Computed values

formula & case & theory & remark & mean energy of the lowest Zr d level in the conduction band (above the valence band edge) [eV] & bottom of the lowest Zr d level in the conduction band (above the valence band edge) [eV] & top of the lowest Zr d level in the conduction band (above the valence band edge) [eV] & filling of the lowest Zr d level in the conduction band [%] & share on Zr of the lowest Zr d level in the conduction band [%] \\
\hline
InGaZnO$_{4}$ (R3m) with [Zr_In] = 7.7×10²⁰ cm⁻³ (6.25% of all In sites) & gallium and zinc occupying different crystal layers, neutral dopant superlattice, r2SCAN cell parameters of the undoped host, SOC excluded & r²SCAN & not checked against measurements & 4.30 & 4.12 & 4.39 & 0.0 & 58 \\